{"formula": "δ′-dititanium nitride", "case": "under biaxial strain of +2.25% in the (110) plane, other dimensions fixed", "xc": "DFT (r2SCAN)", "mean density of states in a window of roughly ±0.2 eV centred on EF [states/eV per atom]": 0.425, "strain energy [meV/atom]": 15.23, "average in-plane stress (σxx + σyy)/2 (tensile > 0) [GPa]": 8.526}
{"formula": "Ag3In4", "sg": "C2/m", "xc": "DFT (r2SCAN)", "mean density of states in a window of roughly ±0.2 eV centred on EF [states/eV per atom]": 0.407}
{"formula": "KNiCl3", "sg": "Pm-3m", "case": "on the lattice of KHgCl3", "xc": "PBEsol+SOC", "mean density of states in a window of roughly ±0.2 eV centred on EF [states/eV per atom]": 0.496, "largest on-site spin moment [μ_B]": 1.474, "max. abs. orbital moment on a single atom [μ_B]": 0.246}
{"formula": "δ-Sb2Te", "case": "ε = +3% along [11-20], all other strain components zero", "xc": "rVV10", "mean density of states in a window of roughly ±0.2 eV centred on EF [states/eV per atom]": 0.072, "strain energy [meV/atom]": 6.685, "applied uniaxial stress (σ > 0 for tension) [GPa]": 2.054}